First-principles data

- a-HfO₂ with a surface OH coverage of 6.7 per nm², HfCl4 adsorbed on a full inhibitor layer of butyl(dimethylamino)dimethylsilane (bound by SiMe2(nBu)(NMe2) + H* → SiC6H15* + C2H7N; 2.5 per nm²), less one molecule per cell,, surface cell area 1.19 nm²: transition-state theory on rev-vdW-DF2//r2SCAN+rVV10 (remark: not checked against measurements; one patch of a glass that a learned potential made; with estimated vibrations) Arrhenius activation energy of molecular desorption (250 °C) 1.36 eV, log10 of the rate constant of molecular desorption in s⁻¹ (150 °C) 1.3, log10 of the rate constant of molecular desorption in s⁻¹ (250 °C) 4.4, log10 of the rate constant of molecular desorption in s⁻¹ (350 °C) 6.5
- bare Cu(111), (1-ethyl-1,4-cyclohexadiene)(ethylbenzene)ruthenium adsorbed on a full inhibitor layer of 3-hexyne (bound by hexyne → C6H9* + ½ H2; 2.7 per nm²), less one molecule per cell,, 1.48 nm² cell: transition-state theory on r2SCAN+rVV10 (remark: not checked against measurements; with estimated vibrations) Arrhenius activation energy of molecular desorption (250 °C) 0.98 eV, log10 of the prefactor of molecular desorption in s⁻¹ (250 °C) 19.1, log10 of the rate constant of molecular desorption in s⁻¹ (150 °C) 7.4, log10 of the rate constant of molecular desorption in s⁻¹ (250 °C) 9.6, log10 of the rate constant of molecular desorption in s⁻¹ (350 °C) 11.1